BH2 adsorbed on Rh(111) precovered with 4.0 Cl per nm², 1.01 nm² cell; optB88-vdW//rev-vdW-DF2 (remark: the same calculation in rev-vdW-DF2 missed its lab check on clean surfaces); formation energy (against BH3(g) and H2(g)) -1.89 eV; change in adsorption energy from the clean surface (positive if weaker) 0.22 eV
CH3N(CH2)CH2CHN(CH2)CH3 adsorbed on Co/Si-terminated CoSi(100); optB88-vdW//rev-vdW-DF2 (remark: the same calculation in rev-vdW-DF2 missed its lab check); formation energy (against CH4(g), NH3(g) and H2(g)) 5.20 eV
O-site F dopant in amorphous InGaZnO (In/Ga/Zn = 3/1/1), oxygen position formerly bound to gallium (2.00 Å) and indium (2.19, 2.32, 2.34 Å), electron chemical potential at the CBM, atomic references ½F2 and ½O2; DD-PBE0 (remark: a learned potential made the glass; not checked against measurements; one site in one model); formation energy (charge +1) -0.89 eV; formation energy (charge -1) -0.07 eV
adsorbed CICO on Ru(0001); r2SCAN+rVV10//rev-vdW-DF2 (remark: the same calculation in rev-vdW-DF2 missed its lab check; some starts fell apart, so it may be short-lived); formation energy (against H2O(g), CH4(g), HI(g) and H2(g)) 5.81 eV
adsorbed SiH2SiH2 on Mo(111); RPBE//rev-vdW-DF2 (remark: the same calculation in rev-vdW-DF2 missed its lab check); formation energy (against SiH4(g) and H2(g)) -2.38 eV
one N atom replacing one O atom in a-InGaZnO4 at a reduced density of 5.53 g/cm³, oxygen position formerly bound to gallium (1.88 Å) and zinc (1.96, 2.03, 2.12 Å), electron chemical potential at the CBM, atomic references ½N2 and ½O2; DD-PBE0 (remark: a learned potential made the glass; not checked against measurements, and a related check on crystals missed; one site in one model; includes a lasting rearrangement of the glass); formation energy (charge +1) 5.46 eV
H interstitial in amorphous Ga-Zn-O (Ga:Zn = 1:5), site average, E_F at the conduction-band edge, referenced to ½H2; HSE06 hybrid DFT (remark: a learned potential made the glass; not checked against measurements); formation energy (charge +1) -0.48 eV; formation energy (charge -1, counting only the hydride at -1) 0.55 eV
MoHCp adsorbed on Mo/Si-terminated tetragonal MoSi2(110); RPBE//rev-vdW-DF2 (remark: the same calculation in rev-vdW-DF2 missed its lab check); formation energy (against Mo(s), CH4(g) and H2(g)) 5.47 eV
Co(iPr-amd) adsorbed on Co/Si-terminated CoSi2(110), iPr-amd: N,N'-diisopropylacetamidinate; RPBE//rev-vdW-DF2 (remark: the same calculation in rev-vdW-DF2 missed its lab check); formation energy (against Co(s), CH4(g), NH3(g) and H2(g)) 7.59 eV
Ti(N(CH3)2)2Cp adsorbed on Si-terminated TiSi(210) (axes b < c < a); optB88-vdW//rev-vdW-DF2 (remark: the same calculation in rev-vdW-DF2 missed its lab check); formation energy (against Ti(s), CH4(g), NH3(g) and H2(g)) 5.41 eV
adsorbed SiH on Ir(211); rev-vdW-DF2 (remark: this method missed its lab check); formation energy (against SiH4(g) and H2(g)) -2.87 eV
cyclo[CH2CH2CH2CHCHCH] adsorbed on Si-terminated Mo3Si(110); rev-vdW-DF2 (remark: this method missed its lab check); formation energy (against CH4(g) and H2(g)) 4.59 eV
CH2CC adsorbed on Si-terminated PtSi(011) (axes b < a < c); optB88-vdW//rev-vdW-DF2 (remark: the same calculation in rev-vdW-DF2 missed its lab check); formation energy (against CH4(g) and H2(g)) 4.04 eV
CH3CNC(CH2)CH2 adsorbed on θ-CuAl2(001) with Al termination; RPBE//rev-vdW-DF2 (remark: the same calculation in rev-vdW-DF2 missed its lab check); formation energy (against CH4(g), NH3(g) and H2(g)) 6.08 eV
F at an interstitial site in amorphous In-Ga-Zn oxide (In:Ga:Zn = 1:1:4 at. ratio), site where it relaxes to a fluoride ion in charge state -1, F coordinated to two Zn atoms at 1.93 and 2.15 Å, E_F at the CBM, relative to ½F2; DD-PBE0 (remark: a learned potential made the glass; not checked against measurements; one site in one model); formation energy (charge -1) -3.49 eV
CuOCp adsorbed on Cu(111); rev-vdW-DF2 (remark: this method missed its lab check); formation energy (against Cu(s), CH4(g), H2O(g) and H2(g)) 6.48 eV
O-site F in amorphous In-Zn mixed oxide ([In]:[Zn] = 2:1), O site with In nearest neighbors at 2.07, 2.15, 2.23 and 2.52 Å before doping, E_C − E_F = 0, energies referred to ½F2 and ½O2; DD-PBE0 (remark: a learned potential made the glass; not checked against measurements; one site in one model; the ion has left its site, so it's more like an interstitial near a neutral vacancy); formation energy (charge -1) 0.31 eV
O at an interstitial site in amorphous In-Ga-Zn oxide (In:Ga:Zn = 1:3:6 at. ratio), mean over 3 sites with 1 In + 2 Ga around the defect's anion, Fermi level at the conduction band minimum, against ½O2; HSE06 hybrid DFT (remark: a learned potential made the glass; not checked against measurements, and a related check on crystals missed); formation energy (charge -2) -1.65 eV
N on O's site in amorphous Ga-Zn oxide (Ga:Zn = 5:1), at an O site originally bonded to Ga at 1.83 Å, Ga at 1.86 Å, Ga at 1.93 Å, Fermi level at the conduction band minimum, against ½N2 and ½O2; HSE06 hybrid DFT (remark: a learned potential made the glass; not checked against measurements, and a related check on crystals missed; one site in one model; includes a lasting rearrangement of the glass); formation energy (charge -1) 2.97 eV
F on O's site in amorphous In-Ga-Zn oxide (In:Ga:Zn = 2:1:1), mean over sites, Fermi level at the conduction band minimum, against ½F2 and ½O2; HSE06 hybrid DFT (remark: a learned potential made the glass; not checked against measurements; some sites trap no further electrons); formation energy (charge +1) -0.87 eV
interstitial H near the interface of SiO2 on Si0.5Ge0.5(001) strained to Si, 5.6 Å into the amorphous SiO2 from interface 1, bonded to 1 O at charge +1, bonded to 1 Si at charge -1, Fermi level at the VBM of Si0.5Ge0.5, against H2 molecules; r2SCAN meta-GGA (remark: one site in one model; not checked against measurements); formation energy (charge +1) 1.67 eV; formation energy (charge 0) 2.38 eV
surface-bound SiN on silicon-terminated C54-TiSi2(111); r2SCAN+rVV10//rev-vdW-DF2 (remark: the same calculation in rev-vdW-DF2 missed its lab check); formation energy (against NH3(g), SiH4(g) and H2(g)) -0.08 eV
adsorbed CH2C(O)CHC(CH2)O on Pt(111); rev-vdW-DF2 (remark: this method missed its lab check); formation energy (against CH4(g), H2O(g) and H2(g)) 5.42 eV
N on O's site in amorphous In-Ga-Zn oxide (In:Ga:Zn = 1:3:2), at an O site originally bonded to Ga at 1.82 Å, Zn at 1.99 Å, Zn at 2.00 Å, Zn at 2.02 Å, Fermi level at the conduction band minimum, against ½N2 and ½O2; HSE06 hybrid DFT (remark: a learned potential made the glass; not checked against measurements, and a related check on crystals missed; a single hole may be bound too weakly; one site in one model); formation energy (charge 0) 5.01 eV